Mg2C (space group Fm-3m) by r2SCAN+D4 -> electron band mass 0.27 mₑ
ordered Sc0.5In0.5N (space group P4/mmm) by r2SCAN -> K_0 198 GPa
HfPtSe4 (space group P2/m), -3% biaxial strain in the (100) plane by rev-vdW-DF2 -> average volume per atom 22.9 Å3/atom
K2AuAs (space group Cmcm), -2% biaxial strain in the (001) plane by HSE06@PBE -> computed band gap 1.53 eV
ordered Nb0.5Ta0.5Co (space group P4/mmm) by WC (remark: doubtful) -> DOS within ~0.2 eV of E_F 0.956 states/eV per atom, spin polarization around the Fermi energy 4.59 %
Mg3Mn6Ge5 (space group P63/m) by PBE -> average volume per atom 16.2 Å3/atom
Ni2GaAl2Pb5 (space group Imm2) by PBE -> largest local spin magnetic moment μ_spin 0.000 Bohr magnetons
Y2AlBN4 (space group Cm), at 7.5 GPa by PBE -> electron band mass 0.41 mₑ
Zr2W2Se7Te (space group P3m1) by vdW-DF-C09 -> DOS within ~0.4 eV of E_F 0.261 states/eV per atom
ordered In0.375Al0.625N (space group Pm) by PBEsol -> lowest q = 0 optical phonon frequency ν_opt (minus sign if imaginary) 78.84 cm⁻¹, ε_∞ (isotropic average) 5.696, n_avg (long-wavelength limit, mean over directions) 2.387
C (space group R-3m), -3% biaxial strain in the (0001) plane by LDA (remark: without LO-TO splitting) -> highest-frequency Γ mode without LO–TO splitting 1795 cm⁻¹ [expt.: unstrained C (diamond, Fd-3m): highest zone-centre phonon = 1332 cm⁻¹ (single crystal, T2g, Raman)]
TiCdCu2S4 (space group I-42m) by PBE -> average volume per atom 20.6 Å3/atom
LiInO (space group P4/mmm), -1.6% biaxial strain in the (110) plane by LDA -> out-of-plane strain ε_⊥ for the (110) orientation 1.831 %
HgSiNP (space group P3m1), -0.75% uniaxial strain along [11-20] by PBE -> average volume per atom 17.7 Å3/atom
KLiH2Te2 (space group Pm) by r2SCANh -> computed E_g^dir 3.251 eV
Cu by revPBE -> K_0 126 GPa [expt.: bulk modulus = 137.8 GPa]